Computed values

Cs₂KLaCl₆ in No. 14
functional: r2SCAN+rVV10
mean Bader effective charge QB of Cs: 0.88 e
mean Bader effective charge QB of K: 0.85 e
mean Bader effective charge QB of La: 2.11 e
mean Bader effective charge QB of Cl: -0.79 e

MgZr2Rh5B2 in P4/mbm
functional: r2SCAN
mean atomic volume: 13.7 Å3/atom

Ca2GeS4 in Ama2
functional: r2SCAN
EFG Vzz (Ge): 1.97 ×10²¹ V/m²
Ge quadrupolar asymmetry parameter ηQ: 0.17
Ge quadrupolar coupling magnitude: 9.33 MHz
position of the highest-frequency peak in the germanium NQR spectrum: 1.55 MHz

RbVF₄ in No. 15
functional: r2SCAN+U
nearest-neighbour bond length d(V–F): 1.89 Å
nearest-neighbour bond length d(Rb–F): 2.84 Å

Zr2Mn3Al in P63/mmc
functional: r2SCAN
average Bader volume per Zr atom: 16.4 Å³
average Bader volume per Mn atom: 17.6 Å³
average Bader volume per Al atom: 15.7 Å³

Pd2ZnAl2 in P4/mbm
functional: r2SCAN
volume-specific absorption cross-section σ_abs/V of a small sphere in H₂O (400–700 nm): 12 μm²/μm³
volume-specific absorption cross-section σ_abs/V of a small sphere in H₂O (700–1350 nm): 6.2 μm²/μm³

LaYPd₄In₂ in No. 187
functional: r2SCAN
Drude plasma frequency: 4.64 eV
rms Fermi velocity ⟨v_F²⟩^(1/2): 5.79 ×10⁵ m/s
ρλ: 14.0 ×10⁻¹⁶ Ω m²
lowest plasma frequency ωp: 3.41 eV
plasma frequency along the direction where it is highest: 5.15 eV
product of resistivity and electron mean free path along the most favourable axis: 11.7 ×10⁻¹⁶ Ω m²

Li₂PaCoH₈ in No. 10
functional: r2SCAN
protactinium 6d occupation number per atom: 2.6
occupied Pa 6d band center relative to the Fermi level: -5.15 eV
protactinium 5f occupation number per atom: 1.9
occupied Pa 5f band center relative to the Fermi level: -1.39 eV
cobalt 3d occupation number per atom: 7.9
occupied Co 3d band center relative to the Fermi level: -3.18 eV

Sr₈SnBi₅ in No. 82
functional: r2SCAN+rVV10
remark: metallic, and in good metals electrons carry most of the heat
ratio of bulk modulus to shear modulus: 1.69
longitudinal wave speed cL: 3.06 km s⁻¹
S-wave velocity VS: 1.76 km s⁻¹
vm: 1.95 km s⁻¹
Debye temperature θD: 175 K
minimum lattice contribution to the thermal conductivity: 0.33 W/mK

cubic terbium dihydride
functional: r2SCAN
Drude plasma frequency: 4.76 eV
rms Fermi velocity ⟨v_F²⟩^(1/2): 6.92 ×10⁵ m/s
ρλ: 15.2 ×10⁻¹⁶ Ω m²

LaRu₂In₂B in No. 123
functional: r2SCAN
Drude plasma frequency: 2.63 eV
rms Fermi velocity ⟨v_F²⟩^(1/2): 4.04 ×10⁵ m/s
ρλ: 30.6 ×10⁻¹⁶ Ω m²
lowest plasma frequency ωp: 2.43 eV
plasma frequency along the direction where it is highest: 3.00 eV
product of resistivity and electron mean free path along the most favourable axis: 27.3 ×10⁻¹⁶ Ω m²

Y4AuZn3 in P4/mmm
functional: r2SCAN
ε2 at 0.5 eV excluding the intraband (Drude) term: 44
ε2 at 0.75 eV excluding the intraband (Drude) term: 34
ε2 at 1 eV excluding the intraband (Drude) term: 22
ε2 at 1.25 eV excluding the intraband (Drude) term: 20
ε2 at 1.5 eV excluding the intraband (Drude) term: 18
ε2 at 2 eV excluding the intraband (Drude) term: 14

Zr₂RuAu in No. 123
functional: r2SCAN
perceptual lightness L*: 75
a*: 2
CIELAB b* (+ yellow, − blue): 5
chroma C*: 6

MnV(PO₄)₂ in No. 11
functional: r2SCAN+U
magnetic polarization J: 0.49 T

FrAlTe₂ in No. 15
functional: r2SCAN+rVV10
aluminum 3p occupation number per atom: 1.9
tellurium 5s occupation number per atom: 1.7
DOS-weighted average of E − E_VBM over occupied Te 5s states: -10.24 eV
tellurium 5p occupation number per atom: 4.7
DOS-weighted average of E − E_VBM over occupied Te 5p states: -1.60 eV

Ti₂Ru₅GaB₂ in No. 127
functional: r2SCAN
average Bader volume per Ti atom: 9.4 Å³
average Bader volume per Ru atom: 16.0 Å³
average Bader volume per Ga atom: 11.3 Å³
average Bader volume per B atom: 7.2 Å³

CaLaMg₂ in No. 123
functional: r2SCAN
perceptual lightness L*: 81
a*: -6
CIELAB b* (+ yellow, − blue): 6
chroma C*: 8

K5HCl4 in R-3m
functional: r2SCAN+rVV10 shifted to the HSE06 gap
long-wavelength index of refraction: 1.55
ε_inf: 2.41
index of refraction at 589 nm: 1.57
long-wavelength Δn: 0.000
Δn(589 nm): 0.000
Abbe number Vd: 39

SrCa₂V₂O₈ in No. 148
functional: HSE06
computed direct gap Eg^dir: 5.39 eV
computed Eg^SOC: 5.32 eV

ordered CaI₁.₅Cl₀.₅ in No. 12
functional: r2SCAN+rVV10
CBM effective mass: 0.81 m_0

TaNbNi in No. 46
functional: r2SCAN
second-order elastic constant C11: 364 GPa
second-order elastic constant C12: 142 GPa
second-order elastic constant C13: 142 GPa
second-order elastic constant C22: 323 GPa
second-order elastic constant C23: 189 GPa
second-order elastic constant C33: 323 GPa

La₂Au₃Ga in No. 44
functional: r2SCAN
EFG Vzz (Ga): 9.39 ×10²¹ V/m²
Ga quadrupolar asymmetry parameter ηQ: 0.37
Ga quadrupolar coupling magnitude: 38.8 MHz
position of the highest-frequency peak in the gallium NQR spectrum: 19.9 MHz

Ag4Zn2Sn in I4/mmm
functional: r2SCAN
Ag-4d N(EF) per eV per Ag atom: 0.042
Zn-3d N(EF) per eV per Zn atom: 0.005
Sn-5s N(EF) per eV per Sn atom: 0.047
Sn-5p N(EF) per eV per Sn atom: 0.61

CrMnCoGa in No. 216
functional: r2SCAN + SOC
net spin magnetization: 0.25 T

Sc2TiAlN in P4/mmm
functional: r2SCAN
scandium 3d occupation number per atom: 1.8
occupied Sc 3d band center relative to the Fermi level: -2.25 eV
titanium 3d occupation number per atom: 2.7
occupied Ti 3d band center relative to the Fermi level: -1.85 eV
aluminum 3p occupation number per atom: 2.7
occupied Al 3p band center relative to the Fermi level: -2.07 eV

C₁₂H₁₅Cl₃NO₅P in No. 4
functional: r2SCAN+rVV10 shifted to the HSE06 gap
long-wavelength index of refraction: 1.68
ε_inf: 2.81
index of refraction at 589 nm: 1.70
long-wavelength Δn: 0.063
Δn(589 nm): 0.069
Abbe number Vd: 49

IrGa₅ in No. 140
functional: r2SCAN
ρ × λ (worst axis): 22.9 ×10⁻¹⁶ Ω m²

Rb₂CdNpO₆ in No. 225
functional: r2SCAN
R(450 nm): 28 %
R(550 nm): 18 %
R(633 nm): 14 %
R(650 nm): 14 %

Ni₃Sn₂V(PO₄)₆ in No. 146
functional: r2SCAN+U
DOS effective mass md* of the conduction band: 22 m_0
300 K effective density of conduction-band states NC: 2.6e+21 cm⁻³
ΔE to next CB (same spin): 0.00 eV
energy separation to the opposite-spin conduction band minimum: 0.84 eV
effective hole mass: 48 m_0
hole density-of-states effective mass: 15 m_0

Au₂BiSb in No. 166
functional: r2SCAN+rVV10
total DOS at the Fermi energy calculated with SOC: 0.42 per eV per atom

LiIn2TiCl6 in P-1
functional: r2SCAN+U
antiferromagnetic transition temperature: 2.2 K
molecular-field ordering temperature: 3.1 K
Curie-Weiss temperature θCW: -3.2 K
energy width of the spin-wave spectrum: 1.7 meV
highest magnon speed: 1.3 km s⁻¹
slowest magnon speed: 0.48 km s⁻¹

Y₈ZnAs₃Te₄ in No. 166
functional: r2SCAN+rVV10
Drude plasma frequency: 2.41 eV
rms Fermi velocity ⟨v_F²⟩^(1/2): 5.25 ×10⁵ m/s
ρλ: 45.7 ×10⁻¹⁶ Ω m²
lowest plasma frequency ωp: 2.40 eV
plasma frequency along the direction where it is highest: 2.41 eV
product of resistivity and electron mean free path along the most favourable axis: 44.3 ×10⁻¹⁶ Ω m²